{"formula": "Ge", "case": "defect pair of P at a substitutional site and Si at a substitutional site, at the measured lattice, charge +1, atom: Ge with 1 P at 2.43 Å and 3 Ge at 2.46 to 2.47 Å, 2.4 Å from the defect", "xc": "HSE06 ΔSCF on r2SCAN geometries", "remark": "such values missed their lab check; one k-point can split like atoms by about 0.3 eV", "Ge 2p core-level shift (CLS) referenced to the ideal bulk crystal [eV]": 0.63}
{"formula": "β-Si3N4(0001) with 6.0 NH2 and 6.0 NH per nm²", "case": "Si atom (bonded to 3 Cl and Si) of intact adsorbed Si2Cl6, coverage 0.67 per nm²", "xc": "r2SCAN ΔSCF on r2SCAN+rVV10 geometries", "remark": "its lab check passed, but had no case like this", "Si 2p3/2 core-level binding energy (CLBE, from the surface's pre-adsorption vacuum level, aligned to one measured peak) [eV]": 106.66, "Si 2p3/2 relative binding energy (substrate line set to zero) [eV]": 1.99, "Si 2p3/2 XPS shift due to initial-state effects, measured from the substrate's own peak [eV]": 2.00, "final-state relaxation term in BE(Si 2p3/2) − BE(substrate Si 2p3/2) [eV]": -0.01}